Simulation summary

Compound & Method & Remark & Result \\
\hline
Cl adatom on the S side of free-standing monolayer Janus 2H-MoSSe & HSE & not checked against measurements & formation energy when neutral (from Cl2 gas) 0.73 eV \\
Si-for-Ge substitution in suspended single-layer GeS with puckered (phosphorene-like) structure & rev-vdW-DF2 & a lower bound, as the guest's own compounds aren't counted; not checked against measurements & formation energy when neutral (Ge-rich, with Si from diamond-structure Si) 0.55 eV; formation energy when neutral (S-rich, with Si from diamond-structure Si) 0.09 eV \\
H_ad–Cr_Mo complex, free-standing 2H-phase MoTe2 single layer & r2SCAN+rVV10 & the same atoms are lower as another defect; not checked against measurements & formation energy when neutral (from bcc Cr, H2 gas and bcc Mo) 1.63 eV \\
interstitial Zr inside the layer in free-standing monolayer ZrNCl (β) & rev-vdW-DF2 & the same atoms are lower as another defect; not checked against measurements & formation energy when neutral (from hcp Zr) 3.32 eV \\
Re adatom on a freestanding 2H-WS2 monolayer & r2SCAN+rVV10 & the same atoms are lower as another defect; not checked against measurements & formation energy when neutral (from hcp Re) 6.78 eV \\
I adatom on a freestanding 2H-MoSe2 monolayer & r2SCAN+rVV10 & not checked against measurements & formation energy when neutral (from solid I) 0.77 eV \\
Pd adatom on freestanding monolayer 1T-HfSe2 & HSE & a hybrid suits the metal reservoir poorly; not checked against measurements & formation energy when neutral (from fcc Pd) 0.24 eV \\
H_ad–Ru_W complex, free-standing 2H-phase WSe2 single layer & r2SCAN+rVV10 & the same atoms are lower as another defect; not checked against measurements & formation energy when neutral (from hcp Ru, H2 gas and bcc W) 2.63 eV \\